Simulation summary

formula, symmetry, system, theory, remark, result, measured
monoclinic ordered LaZn0.25Cd0.5Hg0.25Si, C2, -, PBEsol, -, "density of states within about 0.4 eV of the Fermi energy 0.623 states/eV per atom; energy of mixing ΔE_mix (reference states: La2ZnCdSi2 and La2CdHgSi2, both in space group Imm2) -1.021 meV atom⁻¹", -
tetragonal TaW6, I4/mmm, -, PBEsol, -, density of states within about 0.4 eV of the Fermi energy 0.397 states/eV per atom, -
TaVGe, P-62m, -, r²SCAN, -, density of states within about 0.4 eV of the Fermi energy 0.359 states/eV per atom; spin polarization near the Fermi level -17.79 %; max. atomic spin moment ms 1.364 μ_B, -
tetragonal LaScGa2, P4/mmm, "Li_Ga, 25% Li", r²SCAN, -, density of states within about 0.4 eV of the Fermi energy 0.623 states/eV per atom, -
Ta5C2N3, Cm, "Zr substituting for Ta (site 5 of 5), 1 in 15", PBEsol, -, density of states within about 0.4 eV of the Fermi energy 0.470 states/eV per atom, -
trigonal InAuNiSn, P3m1, "Sn_i^{×}, 36-atom cell", PBEsol, -, density of states within about 0.4 eV of the Fermi energy 0.433 states/eV per atom, -
A15 Nb3Sb, -, -, r²SCAN, -, density of states within about 0.4 eV of the Fermi energy 0.668 states/eV per atom, -
hexagonal ZrMn6GaSn5, P-6m2, "V_Sn^{×} (site 1 of 4), 39-atom cell", r²SCAN, -, density of states within about 0.4 eV of the Fermi energy 0.621 states/eV per atom; spin polarization near the Fermi level -36.27 %; max. atomic spin moment ms 3.828 μ_B, -
monoclinic ordered TiSi0.75Ge0.25, P2/m, -, LDA, -, density of states within about 0.4 eV of the Fermi energy 0.611 states/eV per atom, -
trigonal ordered Ge1.5Si3.5C, P3m1, "In_Ge (next to 1 Ge and 3 Si), 1 in 12", GFN1-xTB (tight binding), -, density of states within about 0.4 eV of the Fermi energy 0.162 states/eV per atom, -
orthorhombic Ca2Pt3InGa4, C222, "Ge_Ga (site 1 of 3), 1 in 12", PBEsol, -, density of states within about 0.4 eV of the Fermi energy 0.450 states/eV per atom, -
orthorhombic La3PSe2, Immm, "V_P^{×}, 30-atom cell", HSE06, -, density of states within about 0.4 eV of the Fermi energy 0.409 states/eV per atom, -
tetragonal Zr4ZnGa, I422, -, r2SCAN+rVV10+SOC, -, density of states within about 0.4 eV of the Fermi energy 0.937 states/eV per atom, -
trigonal La3CuAl3Si2, P31m, "Ga_Si, 1 in 6", r²SCAN, -, density of states within about 0.4 eV of the Fermi energy 0.453 states/eV per atom, -
SnSi8C, Cm, -, r²SCAN, -, density of states within about 0.4 eV of the Fermi energy 0.116 states/eV per atom, -
LiBa3Ru2O9, P-3m1, "neutral O vacancy (next to 2 Ru), 30-atom cell", vdW-DF3-opt1, -, density of states within about 0.4 eV of the Fermi energy 0.622 states/eV per atom, -
tetragonal CaAuBi2, P4/nmm, "O_i^{×}, 32-atom cell", r2SCAN+D3(BJ)-ATM, -, density of states within about 0.4 eV of the Fermi energy 0.466 states/eV per atom, -
LaNiGa, P63/mmc, "neutral Ga vacancy, 24-atom cell", HSE12, -, density of states within about 0.4 eV of the Fermi energy 0.674 states/eV per atom, -
rhombohedral Ti3Mo2Al2C3, R3m, -, r2SCAN+D3(BJ), -, density of states within about 0.4 eV of the Fermi energy 0.430 states/eV per atom, -
Mg3Ag4Al, I4/mmm, "Cd substituting for Mg (14-fold site), 1 in 15", HSE12s, -, density of states within about 0.4 eV of the Fermi energy 0.213 states/eV per atom, -
tetragonal TaW7, P-4m2, "Ti_Ta, 1 in 4", HISS, -, density of states within about 0.4 eV of the Fermi energy 0.437 states/eV per atom, -
hexagonal HfRh6SiP3, P-6, -, HSE06, -, density of states within about 0.4 eV of the Fermi energy 0.318 states/eV per atom, -
hexagonal Ru3Rh, P-6m2, "Ag_Ru (site 3 of 5), 2.78% Ag", SCAN+rVV10, -, density of states within about 0.4 eV of the Fermi energy 0.897 states/eV per atom, -
orthorhombic SnSi3C, Imm2, "Ge_C (next to 4 Sn), 1 in 10", HSE06, -, density of states within about 0.4 eV of the Fermi energy 0.036 states/eV per atom, -
Fe5Si3, Im-3m, -, rev-vdW-DF2, -, density of states within about 0.4 eV of the Fermi energy 0.635 states/eV per atom; spin polarization near the Fermi level 22.91 %; max. atomic spin moment ms 2.378 μ_B, "Fe5Si3 (D8_8 (Mn5Si3 type), P63/mcm): ordered moment = 1.05 μB (for Fe, 0 K, 4d site)"
tetragonal YAgPd4Bi2, P4/mmm, -, r²SCAN, -, "density of states within about 0.4 eV of the Fermi energy 0.466 states/eV per atom; energy of mixing ΔE_mix (reference states: YPd2Bi and AgPd2Bi, both in space group P4/mmm) -1.587 meV atom⁻¹", -
orthorhombic CaNb3O6, Immm, "Ta_Nb (6-fold site), 1 in 12", v2-sregTM, -, density of states within about 0.4 eV of the Fermi energy 0.364 states/eV per atom, -
cubic V6RuCo, Pm-3, "Cu_Co, 1 in 4", r²SCAN, -, density of states within about 0.4 eV of the Fermi energy 0.863 states/eV per atom, -
cubic ZrPtIn, F-43m, "Ni_Pt, 1 in 8", BEEF-vdW, "doubtful: the average over energy may be far from the value at the Fermi level itself, and can even change the other way", density of states within about 0.4 eV of the Fermi energy 1.208 states/eV per atom, -
CoPtGeSi, Pmc21, "Fe substituting for Co, 1 in 8", r²SCAN, -, density of states within about 0.4 eV of the Fermi energy 0.264 states/eV per atom, -
C11b MoGe2, -, -, SOGGA, -, density of states within about 0.4 eV of the Fermi energy 0.252 states/eV per atom, -
Ti2Pd3Ag, P4/mmm, "neutral He interstitial, 24-atom cell", r²SCAN, -, density of states within about 0.4 eV of the Fermi energy 0.885 states/eV per atom, -